Formula & Space group & Method & Result \\
\hline
triclinic C$_{8}$H$_{6}$Cl$_{2}$LiN$_{2}$O$_{5}$ & P$\bar{1}$ & r2SCAN+rVV10 & field gradient Vzz (Li) 0.127 ×10²¹ V/m²; field gradient's asymmetry (Li) 0.66; quadrupole coupling size (Li) 0.123 MHz; highest NQR line (Li) 0.066 MHz \\
monoclinic YCe$_{2}$LaS$_{4}$ & P2/m & r2SCAN meta-GGA & plasma frequency 3.85 eV; rms Fermi velocity 4.40 ×10⁵ m/s; resistivity times mean free path 15.6 ×10⁻¹⁶ Ω m²; lowest plasma frequency 3.81 eV; highest plasma frequency 3.90 eV; resistivity times mean free path along best axis 15.4 ×10⁻¹⁶ Ω m² \\
tetragonal Pd$_{6}$YLa & P4/mmm & r2SCAN meta-GGA & interband ε2 (0.5 eV) 12; interband ε2 (0.75 eV) 2.5; interband ε2 (1 eV) 1.2; interband ε2 (1.25 eV) 0.91; interband ε2 (1.5 eV) 3.8; interband ε2 (2 eV) 17 \\
rhombohedral Al$_{3}$Pt$_{4}$Mn & R$\bar{3}$m & r2SCAN meta-GGA & electrons per atom (filled shells, Mn 3d) 5.5; band centre from the Fermi level (filled shells, Mn 3d) -3.45 eV; electrons per atom (filled shells, Pt 5d) 9.1; band centre from the Fermi level (filled shells, Pt 5d) -4.18 eV; electrons per atom (filled shells, Al 3p) 2.3; band centre from the Fermi level (filled shells, Al 3p) -4.93 eV \\
BiRh(SeO3)3 & P212121 & r2SCAN meta-GGA & mean Bader basin volume (Bi) 18.6 Å³; mean Bader basin volume (Rh) 11.9 Å³; mean Bader basin volume (Se) 16.2 Å³; mean Bader basin volume (O) 14.5 Å³ \\
monoclinic IrBa$_{4}$Se & C2/m & r2SCAN+rVV10 & unscreened plasma energy of free electrons 1.66 eV; least unscreened plasma energy over polarisations 1.16 eV; lowest plasmon 7.70 eV; sunlight absorbed by an opaque piece 68 %; daylight through a 10 nm film 62 %; width of hyperbolic range 0.00 eV \\
monoclinic TaYCa$_{2}$N$_{4}$ & P2/m & r2SCAN + SOC & r2SCAN gap with the coupling 0.26 eV \\
triclinic RuPuCsO$_{6}$ & P$\bar{1}$ & r2SCAN meta-GGA & mean electron effective mass 1.50 m_e \\
RbTlMnSe2 & C2/m & r2SCAN+rVV10 shifted to the HSE06 gap & calculated onset above band gap 0.39 eV; onset of direct absorption at 10 per μm 3.38 eV; direct absorption at 589 nm 0.00 per μm; efficiency of an ideal solar cell 0.5 μm thick by direct absorption 9.0 % \\
MgZn2In & Amm2 & r2SCAN meta-GGA & permittivity at 633 nm (ε1) -32; permittivity at 633 nm (ε2) 32 \\
tetragonal Ag$_{8}$Sc & I4/mmm & r2SCAN meta-GGA & electrons per atom (filled shells, Sc 3d) 1.8; band centre from the Fermi level (filled shells, Sc 3d) -2.45 eV; electrons per atom (filled shells, Ag 4d) 9.8; band centre from the Fermi level (filled shells, Ag 4d) -4.98 eV \\
triclinic C$_{16}$H$_{12}$N$_{2}$OS & P$\bar{1}$ & r2SCAN+rVV10 & electrons per atom (filled shells, N 2p) 3.4; band centre from the valence band top (filled shells, N 2p) -5.04 eV; electrons per atom (filled shells, S 3p) 3.9; band centre from the valence band top (filled shells, S 3p) -3.35 eV \\